The reaction O-[C4H12NSi]* + MoCl5 → O-MoCl4* + [C4H12NSi]Cl at a full inhibitor layer of bis(dimethylamino)dimethylsilane (bound by SiMe2(NMe2)2 + H* → SiC4H12N* + C2H7N; 2.1 per nm²) on amorphous SiO2 with 4.1 OH per nm² (1.45 nm² cell) was studied in HSE06-D3(BJ)//r2SCAN+rVV10 (remark: not checked against measurements; one patch of a glass that a learned potential made; the slab has a lower form), where its apparent activation energy relative to the separated reactants equals 1.71 eV and its ETS − EIS, with the adsorbed state as initial state (IS) equals 2.65 eV.